Simulation summary

Task: estimate the r2SCAN result for La3PtAl3Ge2 [No. 189].
Answer: magnitude of e²qQ/h at the Al site 6.68 MHz, maximum aluminum nuclear quadrupole resonance (NQR) frequency 2.00 MHz, germanium electric field gradient (Vzz) -15.3 ×10²¹ V/m², asymmetry parameter of the electric field gradient at Ge 0.00, magnitude of e²qQ/h at the Ge site 72.3 MHz and maximum germanium nuclear quadrupole resonance (NQR) frequency 12.0 MHz

Task: estimate the HSE06 result for C16H28N2NiO8 [No. 2].
Answer: theoretical minimum vertical gap between the valence and conduction bands 5.07 eV